Calculated properties

Within PBEsol+D3(BJ), PbSnCl6 in R3 is found to have an electron effective mass of 1.15 m_e.

Within r²SCAN, Hf2Pt2S7Se in Cm is found to have an electron effective mass of 0.43 m_e.

Within rSCAN, a two-dimensional (2D) nanosheet of CuCl is found to have an electron effective mass of 0.50 m_e.

ZrSnSSe3 in P3m1 (+2.4% biaxial strain in the (0001) plane, other dimensions held) was studied in GGA-PBEsol, where its electron effective mass equals 0.44 m_e.

Pb2BiTaO6 in Amm2 was studied in GGA-PBEsol, where its electron effective mass equals 0.53 m_e.

BaAl2SnO6 in R32 (at 1.5 GPa) was studied in GGA-PBE, where its electron effective mass equals 0.19 m_e.

AsPF10 in P-1 was studied in PBE+D3(BJ), where its electron effective mass equals 1.55 m_e.

CsAu in Pm-3m was studied in LDA, where its electron effective mass equals 0.18 m_e.

Within mBJ, ScTaO4 in P21 (remark: doubtful) is found to have an electron effective mass of 2.51 m_e.

BaSeTe in Cc was studied in GGA-PBEsol, where its electron effective mass equals 0.13 m_e.

wurtzite MgTe in P63mc (-1.5% biaxial strain in the (10-10) plane) was studied in r²SCAN+SOC, where its electron effective mass equals 0.19 m_e.

Na2ZnSiO4 in Pc (+2.4% biaxial strain in the (001) plane, other dimensions held) was studied in GGA-PBE, where its electron effective mass equals 0.42 m_e.

ZnSiO3 in Cm was studied in r²SCAN, where its electron effective mass equals 0.35 m_e.

ZnIn2SiO6 in R-3 (+2% biaxial strain in the (0001) plane) was studied in GGA-PBE, where its electron effective mass equals 0.19 m_e.

InAgHf2O6 in I-42m was studied in r²SCAN, where its electron effective mass equals 0.32 m_e.

Within r²SCAN, ordered Si0.5Ge2.5N4 in Cc (-2.4% biaxial strain in the (001) plane) is found to have an electron effective mass of 0.32 m_e.

Within LDA, Pb2SnTiO6 in P4/mmm (remark: doubtful) is found to have an electron effective mass of 0.68 m_e.

Within r²SCAN, Be3MgO4 in I-42m is found to have an electron effective mass of 0.48 m_e.

Ag6Cr2O8BrCl in P4mm was studied in revTPSS, where its electron effective mass equals 2.03 m_e.

GeSi2O6 in C222 (at 9 GPa) was studied in LDA, where its electron effective mass equals 0.93 m_e.

Within GGA-PBE, HgCd2S2Se in P3m1 (remark: doubtful: the gap is so narrow that the bands may be inverted) is found to have an electron effective mass of 0.03 m_e.

Within GLLB-SC, SrPbAsBr in Pmm2 (remark: doubtful) is found to have an electron effective mass of 0.81 m_e.

MoSSe in Cm (+0.5% biaxial strain in the (100) plane) was studied in GFN1-xTB (tight binding) (remark: doubtful: it relaxed to a cell whose proportions differ from the given one's by over 8%), where its electron effective mass equals 0.85 m_e.

ordered In0.5Ga0.5Se in P63mc was studied in PBE+D3(BJ), where its electron effective mass equals 0.08 m_e.